Q: What does PBEsol give for rhombohedral LiAu2PbSn2 [No. 160]?
A: The formation energy from the elements is -0.3 eV/atom.

Task: estimate the PBEsol result for rhombohedral RuCoNi2Si8 [No. 160].
Answer: formation energy from the elements -0.5 eV/atom

Q: What does PET-OMat-S (machine-learned potential) give for Pb3Bi2 [P-3m1] (remark: doubtful: it relaxed to a cell whose proportions differ from the given one's by over 8%)?
A: The formation energy from the elements is 0.0 eV/atom.

Task: estimate the PET-OMAD-S (machine-learned potential) result for rhombohedral Hf4TaC5 [No. 166].
Answer: formation energy from the elements -1.0 eV/atom